{"formula": "In₂CrO₆", "sg": "#162", "case": "+1.5% uniaxial strain along [0001]", "xc": "GGA-PBEsol", "mean transverse strain [%]": -0.428}